Computed values

- hcp Ru(0001) / D022 Al3Nb(112) junction, listed from the bottom up, matched at 13:3 surface cells, strained by up to 2%, each crystal's close-packed rows turned from the last one's by 21°: r2SCAN (remark: an idealized interface) interlayer spacing (between the lower Ru and the upper Al3Nb) 2.25 Å, shortest Ru-Al distance (between the lower Ru and the upper Al3Nb) 2.46 Å, shortest Ru-Nb distance (between the lower Ru and the upper Al3Nb) 2.46 Å
- AlNi [Pm$\bar{3}$m, no. 221], in biaxial tension in (111), equal strains in the plane, free along its normal: r2SCAN (remark: past the first instability in r2SCAN) mean in-plane true stress (at 22% biaxial strain) 30.6 GPa, mean in-plane true stress (at 24% biaxial strain) 29.8 GPa
- hexagonal La$_2$O$_3$ [P$\bar{3}$m1, no. 164], Al–O complex ($\mathrm{Al_{La}}$–$\mathrm{O_{i}}$), in its lowest form at each charge: HSE06 (remark: the pair may not be bound; not checked against measurements) lowest principal value of the elastic dipole (positive if it expands the crystal) (charge 0) -12.0 eV, middle principal value of the elastic dipole (positive if it expands the crystal) (charge 0) -6.2 eV, highest principal value of the elastic dipole (positive if it expands the crystal) (charge 0) 3.6 eV
- oxygen in-diffusion at Ru(0001), 1.7 O atoms/nm², from its most stable site up to 2.15 Å deep to that 2.15 to 4.3 Å deep: rev-vdW-DF2 overall barrier (without zero-point energy) 2.61 eV, zero-point correction to the barrier -0.02 eV, rate prefactor (300 °C) 8e+12 s⁻¹
- [Sb(OH)$_4$(H$_2$O)$_2$]+ (solvent: water), distorted octahedral, singlet: ωB97M-V/SMD//B3LYP-D4 with no outer waters intrinsic atomic orbital charge on Sb 2.44 e, mean intrinsic atomic orbital charge per hydroxide ligand -0.47 e, mean intrinsic atomic orbital charge per water ligand 0.23 e, intrinsic atomic orbital charge on the most positive H 0.458 e
- otherwise chlorine-terminated Si(001) 2x1 surface with rebonded SB-type steps, reaction Cl* + H* → HCl(g) (recombinative desorption) at two neighbouring rebonded atoms at a step's foot (Si-Cl and Si-H), 4.73 nm² cell: HSE06-D3(BJ)//r2SCAN+rVV10 (remark: not checked against measurements) reaction energy (to the separated products) 3.13 eV, reaction energy (to the adsorbed products, before desorption) 2.85 eV, desorption energy of the gaseous product 0.28 eV
- an O vacancy near the interface of HfO2 on Si(001), 2.6 Å into the amorphous HfO2 from interface 2, the lower (001) face of Si against HfO2, at a site bonded to 3 Hf, Fermi level at the VBM of Si, against O2 molecules: HISS (remark: one site in one model; a lower structure may be missing; not checked against measurements) formation energy (charge +2) 3.25 eV
- a 3-atom Rh cluster on graphene, lowest heaped or upright form: r2SCAN+rVV10 shortest Rh-Rh distance within the cluster 2.37 Å, shortest distance to a surface C atom 2.18 Å, net Bader charge on the cluster 0.32 e, net Hirshfeld spin moment on the cluster 4.8 μB, adhesion energy against the free cluster frozen in this shape (positive if bound) 1.82 eV
- Mo((CH3)3CN)2Cl2 adsorbed on Mo(110) precovered with 6.8 N per nm², 1.75 nm² cell: rev-vdW-DF2 (remark: this method missed its lab check on clean surfaces; the surface itself rearranges; the layer rearranges into a higher form than its reference, and a lower one may exist; it may split as it lands; an adsorbed state may be short-lived) change in adsorption energy from the clean surface (positive if weaker) 2.21 eV
- amorphous oxide with a metal composition of In:Ga:Zn = 2:1:1, O atom (bonded to 4 In; 3.02 Å from the defect) at interstitial H (charge -1; as H on metal; nearest metals In at 1.8 Å, Ga at 2.4 Å, In at 2.6 Å, In at 3.2 Å and Zn at 3.4 Å): r2SCAN (remark: such values missed their lab check; a learned potential made the glass; usually not the lowest form at this charge; includes a lasting rearrangement of the glass) quadrupole coupling C_Q of ¹⁷O -1.13 MHz, field-gradient asymmetry η 0.50
- the aqueous cleavage of the Ge-Si bond of Ge(OSiH3)2(SiH3)-SiH3 (a cluster model of SiGe under its native oxide) by F⁻, 3 further explicit waters, etchant at 1 mol/L, associative path: PBE0-D3(BJ)/SMD//B3LYP-D4 (remark: this method missed its lab check; in ωB97M-V/SMD it lies below a neighboring minimum, so is no barrier from that side) Gibbs energy of the third transition state relative to the separated reactants (H transfer, 25 °C) 129.4 kJ/mol
- decomposition of surface-bound CH$_3$N(C)CH$_2$ to surface-bound CH$_3$N(C)CH and hydrogen adatom on Co(0001): RPBE//rev-vdW-DF2 activation barrier from the adsorbed reactant 0.64 eV
- diffusion of the Ru self-interstitial along the Σ9 (221)[1-10] symmetric tilt grain boundary in CsCl-type RuAl: RPBE (remark: not checked against measurements) migration barrier (along [1-10]) 0.29 eV
- aqueous conversion of [LaF(OH)(H2O)6]⁺ (distorted dodecahedral, singlet) to [LaF(OH)(H2O)4]⁺ (octahedral, singlet), balanced by liquid water: LC-ωPBE-D3(BJ)/SMD//B3LYP-D4 with no outer waters (remark: not checked against measurements) standard Gibbs energy change at 25 °C -19.6 kJ/mol
- IrAl [Pm-3m], free-standing 0.96 nm diameter [111] nanowire, 28 atoms per repeat, as Al14Ir14: r2SCAN (remark: magnetic here, unlike the bulk, perhaps spuriously; functionals differ widely on its moments; another spin state competes) density of states at the Fermi level 0.413 states/(eV atom)
- isolated Br⁰–Rh⁰ atom pair, lowest electronic state found: scalar-relativistic r2SCAN energy of the next electron configuration found above the lowest (1.6 Å apart) 0.80 eV, energy of the next electron configuration found above the lowest (1.8 Å apart) 0.35 eV, energy of the next electron configuration found above the lowest (2 Å apart) 0.02 eV, energy of the next electron configuration found above the lowest (2.2 Å apart) 0.08 eV
- body-centered cubic Nb, O diffusing interstitially, path: the lowest for long-range travel: RPBE (remark: an unconfirmed saddle; the same calculation in PBEsol missed its lab check) migration volume (positive if pressure raises the barrier) 3.2 Å³, slope of the migration barrier with tensile biaxial strain in the (110) plane (minimum over orientations) -31 meV/%, slope of the migration barrier with tensile biaxial strain in the (110) plane (maximum over orientations) 10 meV/%, slope of the migration barrier with tensile strain under uniaxial stress along [100] (minimum over orientations) -25 meV/%, slope of the migration barrier with tensile strain under uniaxial stress along [100] (maximum over orientations) 20 meV/%
- 4H-SiC (P63mc) with Te on 6.25% of the Si sites (3.0×10²¹ cm⁻³), periodic array of neutral dopants, site beside 4 C (quasi-cubic), at the undoped r2SCAN lattice, site symmetry m: r2SCAN (remark: not checked against measurements; the moment in the relaxation may come from a coarse k-mesh) magnetic moment per dopant 0.10 μB
- KNbO$_3$ perovskite, (001) film at 0% biaxial strain, space group R3m, pseudocubic axes a ≤ b: PBEsol on r2SCAN+rVV10 geometries (remark: not checked against measurements) mean Born effective charge of O along a -3.05 e, mean Born effective charge of O along b -3.05 e, mean Born effective charge of O along c -3.04 e
- reaction Al(C2H5)3* → Al(C2H5)2* + C2H5* on Al-terminated θ-CuAl2(001) precovered with 15.7 Al per nm², 1.46 nm² cell: rev-vdW-DF2 (remark: this method missed its lab check on clean surfaces' barriers; the surface itself rearranges; no saddle, as the path falls straight to the products) energy of the proposed path's top above the adsorbed reactant 0.05 eV, energy of the proposed path's top relative to the gas-phase reactant -1.11 eV
- low-density amorphous InGaZnO$_4$ (4.75 g/cm³), O atom (bonded to 2 In and 1 Ga; 3.14 Å from the defect) at interstitial H (charge -1; as a hydroxyl; nearest metals Ga at 2.6 Å, In at 2.9 Å, In at 3.0 Å, Ga at 3.8 Å and Zn at 3.8 Å): LAK on r2SCAN geometries (remark: such values missed their lab check; a learned potential made the glass; metals trap two of the electrons, and in HSE06 such forms are almost never as stable as charge +1) quadrupole coupling C_Q of ¹⁷O 5.22 MHz
- CH$_3$NCH$_2$ adsorbate on the Al/Rh-terminated RhAl(110) facet: optB88-vdW//rev-vdW-DF2 (remark: the same calculation in rev-vdW-DF2 missed its lab check) adsorption energy (negative if bound) -1.32 eV, formation energy (against CH4(g), NH3(g) and H2(g)) 1.73 eV
- CH2CH adsorbed on Ir(111) precovered with 3.9 C per nm², 1.03 nm² cell: rev-vdW-DF2 (remark: the search may have missed a lower arrangement of the layer) net Bader charge on the adsorbate -0.17 e, work function change on adsorption -0.38 eV, highest harmonic wavenumber of the adsorbate 3001 cm-1
- aqueous [Au(NH3)(H2O)]⁺, linear, singlet: ωB97M-V/SMD//B3LYP-D4 with no outer waters intrinsic atomic orbital charge on Au 0.53 e, intrinsic atomic orbital charge on the ammonia ligand 0.29 e, intrinsic atomic orbital charge on the water ligand 0.18 e, intrinsic atomic orbital charge on the most positive H 0.453 e